DFT results

With DFT-r2SCAN, we obtain for a Re-on-Al substitution (ReAl) in monoclinic Al7BN8 in #8 (chemically ordered alloy, 4b site, 4 N neighbors, mean bond length 1.90 Å) (remark: this charge state isn't settled) a Bader charge of the Re atom (defect charge 0) of 1.20 e, a Bader charge of the Re atom (defect charge -2) of 0.18 e and a Bader charge of the Re atom (defect charge -3) of -0.39 e.